Simulation summary

[rev-vdW-DF2] Rh(acac)(CO)2(a) → Rh(CO)2(a) + acac(a) on Al-covered Rh(211), 5.6 Al per nm², 1.78 nm² cell, acac: acetylacetonate (remark: the barrier may be too high, as the path starts above the reactants' lowest state; further bonds break past the saddle): rhodium-carbon distance in the activated complex (bond being broken) = 2.94 Å, absolute value of the transition-state imaginary frequency, frozen slab = 108 cm-1, net adsorbate charge at the transition state from Bader analysis = -1.79 e, ΔE_ZPE‡ for the forward reaction = -0.03 eV